Crystal & Space group & System & Theory & Remark & Volume [A^3/atom] \\
\hline
SiHBr3 & P63 & at 2 GPa & rVV10 & - & 25.0 \\
CoRh6Ag & P4/mmm & - & r2SCAN & not the ground state; doubtful & 13.9 \\
ScAl2 & P6/mmm & - & TM & - & 18.0 \\
HgZn3S4 & Amm2 & Ima2 ordering & r2SCAN & - & 21.1 \\